Simulation summary

| crystal | theory | remark | result |
|---|---|---|---|
| GaP with Be impurities at 10^18.7 cm⁻³, grown at 1000 °C under conditions corresponding to 0.5 on a scale from anion-poor (0) to anion-rich (1) | Our DFT code (r2SCAN) | - | log10 of the hole concentration in cm⁻³ 18.69; acceptor ionisation energy 0.0392 eV; thermodynamic supersaturation -0.823 eV |
| GaAs with Be impurities at 10^18.5 cm⁻³, grown at 600 °C under conditions corresponding to 0.5 on a scale from anion-poor (0) to anion-rich (1) | Our DFT code (r2SCAN) | - | log10 of the hole concentration in cm⁻³ 18.50; thermodynamic supersaturation -0.721 eV |
| GaSe with Be impurities at 10^16.5 cm⁻³, grown at 900 °C under conditions corresponding to 0 on a scale from anion-poor (0) to anion-rich (1) | VASP (PBEsol with hybrid band edges) | an upper limit | log10 of the hole concentration in cm⁻³ 0.0000 |
| 1000 °C-grown CdTe + 35% CdSe alloy (anion share 0.3, P dopant at 10^18.5 atoms/cm³) | VASP (PBEsol with hybrid band edges) | - | log10 of the hole concentration in cm⁻³ 16.15; common logarithm of the compensating charge per cubic centimetre 18.42; log₁₀(solubility/cm⁻³) 18.68; thermodynamic supersaturation -0.0688 eV |